First-principles data

formula  symmetry  theory  result
Ba3Mg7Ga4  C2/m  r2SCAN meta-GGA  reflectance at a wavelength of 450 nm 56 %; reflectance at a wavelength of 550 nm 55 %; reflectance at a wavelength of 633 nm 59 %; reflectance at a wavelength of 650 nm 60 %
KCdCo2Cl8  P-1  r2SCAN+U+rVV10  heat of formation -1.2 eV atom⁻¹